DFT results

Ba2La2Ag2SeS5 (space group Cm) was studied in SevenNet-0 (machine-learned potential), where its formation energy equals -1.7 eV per atom.
La2In2TeSe3 (space group Pm) was studied in r2SCAN+SOC, where its formation energy equals -1.5 eV per atom.
Within MS1, Sc3Pt2Mg (space group P4/mmm) is found to have a formation energy of -0.9 eV per atom.
Ti2Nb2C3N (space group Cmmm) was studied in GGA-PBEsol, where its formation energy equals -1.0 eV per atom.
Within r2SCAN+D3(BJ)-ATM, chalcopyrite silver aluminum selenide is found to have a formation energy of -0.7 eV per atom.
VCu3 (space group Pm-3m) was studied in optB88-vdW, where its formation energy equals 0.2 eV per atom.
Within r²SCAN, LiCaBr3 (space group R3c) is found to have a formation energy of -2.2 eV per atom.
Within r2SCAN+rVV10, MnGaP2O8 (space group C2) is found to have a formation energy of -2.3 eV per atom.